## clean Rh(111) vs. amorphous HfO₂ with 6.7 OH/nm², initial uptake of MoO2Cl2 with no inhibitor, precursor pressure of 10 Pa
transition-state theory on rev-vdW-DF2//r²SCAN+rVV10 (no better than guessing on published processes) results
remark: this method missed its lab check on sticking probabilities; first steps on ideal surfaces, not a film's selectivity; one patch of a glass that a learned potential made; this approach missed its lab check on selectivity; uptake on Rh(111) may be too high
log10 of the uptake rate on Rh(111) over that on HfO2 (250 °C): 0.0
log10 of the uptake rate on Rh(111) over that on HfO2 (400 °C): 0.0